Simulation summary

lithium aluminum tetrabromide, 2D form by r2SCAN+rVV10 → calculated band gap 3.78 eV
Ba1 Nb2 O6 Pb1 (P4/mmm), P4/mmm order with 67% unlike pairs by DFT-PBEsol → density of states within about 0.4 eV of the Fermi level 0.287 states/eV per atom, energy relative to the Fm-3m order 3.612 meV/atom